Calculated properties

β-HfMo2O8 in C2/c / r2SCAN / longest center-to-vertex distance in the Hf coordination polyhedron 2.292 angstrom
Ba2LaSbO6 in C2/m / r2SCAN+D3(BJ)-ATM / conduction-band effective mass 0.62 m0
Ru₅Ge in P3̄m1 / r2SCAN / enthalpy of formation 0.2 eV/atom
AlBiO₂ in C2/m / TM / V/N 14 Å³/atom
In₅Ga₂P₅As₂ in R3m, (0001) biaxial strain, ε = +0.75% / HSE06 / V/N 25 Å³/atom
Na₂AlGaS₃Te in P1 / MACE-MPA-0 (machine-learned potential) / V/N 26 Å³/atom
ordered Ga₀.₅Al₀.₅Sb in Pmc2₁ / HSE06 (remark: doubtful) / conduction-band effective mass 0.15 m0
cobalt digermanide in Fm3̄m, fixed CoSi₂ cell / LDA / frequency of the lowest Γ-point optical mode (negative values denote imaginary frequencies) 244.0 cm^-1
ZnGa2O4 in Cmcm / r2SCAN / hole eff. mass (directional harmonic avg.) 1.389 m0
MgZn₅S₃Te₃ in P3m1 / r2SCAN / calculated direct band gap 0.680 eV
2H-barium nickelate in P6₃/mmc / HSE06 / calculated bandgap energy 3.3 eV
ZrV₂C₂ in R3̄m / SevenNet-0 (machine-learned potential) (remark: without LO-TO splitting) / maximum zone-center phonon frequency (no LO-TO splitting) 517 cm^-1
KGaAsH in P3m1 / PET-OMAD-S (machine-learned potential) / frequency of the lowest Γ-point optical mode (negative values denote imaginary frequencies) 119.2 cm^-1
bct silicon in I4/mmm, under 6 GPa pressure / SCC-DFTB (tight binding) / calculated direct band gap 1.762 eV; vs measured: Si (diamond, Fd-3m) at ambient pressure: smallest direct gap 3.4 eV (approximate)
Ca₂Au₂AsSb in P3m1 / HSE06 / bulk modulus 55 GPa
KSrHgAs in F4̄3m / r2SCAN / volumetric mass density 5.633 g/cm³ / nearest-neighbor distance averaged over all atoms 3.377 angstrom / lattice constant a 7.799 angstrom / average nearest-neighbor distance at the 8-coordinate As site 3.377 angstrom
InGa₂ in I4/mmm, fixed InSn₂ cell / HSEsol / calculated bandgap energy 0.0 eV
Ta₂AlC MAX phase in P6₃/mmc / r2SCAN / V/N 14 Å³/atom
Hf2V3Ag in R-3m / HSEsol+SOC / D(E) averaged from about 0.2 eV below to about 0.2 eV above EF 0.824 states/eV per atom
BaSrIn₄S₄Se₄ in C222, under 4 GPa pressure / HSE12 / calculated bandgap energy 3.4 eV
In₂Ga₂Se₃Te in Cm, (100) biaxial strain, ε = +2% / HSE06+D3(BJ) / calculated direct band gap 0.766 eV / energy relative to the unstrained structure 6.554 meV atom⁻¹ / mean biaxial stress (tension positive) 1.881 GPa
ZrSn₂Ga in I4/mmm / PET-OMAD-S (machine-learned potential) / bulk modulus 87 GPa
YTeI in Pmmn / optB88-vdW (remark: without LO-TO splitting) / maximum zone-center phonon frequency (no LO-TO splitting) 179 cm^-1
Tl₂PdO₂ in Cmc2₁ / LDA (remark: doubtful: the gap is so narrow that the bands may be crossed or inverted) / calculated bandgap energy 0.1 eV